Simulation summary

S at the Cu Σ11 (113) symmetric tilt GB with [1-10] tilt axis (fcc), minimum-energy interstitial configuration, one solute per 0.85 nm² by DFT-r2SCAN (remark: this method missed its lab check) → segregation energy from a substitutional site in bulk Cu (negative if bound) 0.21 eV